Simulation summary

BiIr2O7 [P2_1/c, monoclinic] by r²SCAN+rVV10 => formation energy -0.91 eV/atom
K2SiC23N(PF6)F6(0 1 0) slab [P1, triclinic], same facet, different termination by r²SCAN+rVV10 (remark: may be polar) => surface energy 0.25 J/m2
Sr3SnOS4 [R3c, rhombohedral] by r2SCAN => formation energy -2.03 eV/atom
AgBiTeSe [R3m] by r²SCAN+rVV10 => volume 26.6 Å³/atom
Fe4Ni2Pt [P4/mmm] by r2SCAN => magnetic moment 1.93 μB/atom
NaFeGa4O8 [P2/m, monoclinic] by r²SCAN+U => bulk modulus 176 GPa
Mg7NiMn6O14 [P4mm, tetragonal] by r²SCAN+U => largest atomic moment 4.18 μB, magnetisation 0.00 T, lead of parallel spins over the best other order -77 meV per magnetic atom
Mg2CrBi [P-1, triclinic] by r²SCAN+rVV10 => density 5.47 g/cm³, energy above competing phases 132 meV/atom, cohesive energy 2.54 eV/atom, states at Fermi level 0.22 per eV per atom
Fe6Zn [I4/mmm, tetragonal] by r2SCAN => formation energy 0.01 eV/atom
Si3BN5 [P3, trigonal] by r2SCAN => volume 10.1 Å³/atom
gadolinium(II) oxide [P2_1/m, monoclinic] by r2SCAN => formation energy -3.06 eV/atom
Be4Mn2B2O11 [Cc, monoclinic] by HSE06 => calculated least direct gap 3.06 eV, density 3.90 g/cm³, energy above competing phases 75 meV/atom
Nb3C2N [P6_3/mmc, hexagonal] by r2SCAN => bulk modulus 311 GPa
FeVO3 [R3c], transition: Néel by HSE06 fit to orders => mean-field Néel temperature by the fit to orders in HSE06 579 K, Curie-Weiss temperature by the fit to orders in HSE06 -779 K
aluminium orthophosphate [P-4n2, tetragonal] by r²SCAN+rVV10 => magnetic moment 0.00 μB/atom
Nd2Pd3Sb4 [Pmma, orthorhombic] by r²SCAN+rVV10 (remark: 4f moments left out) => magnetic moment 0.00 μB/atom